Simulation summary

Task: estimate the ωB97M-V//r²SCAN+rVV10 result for the etch reaction SnF4(s) + HBr(g) → SnF3Br(g) + HF(g) of SnF₄ (bulk) in I4/mmm (remark: only r2SCAN+rVV10 has a lab check's verdict).
Answer: overall energy of reaction per atom etched 1.33 eV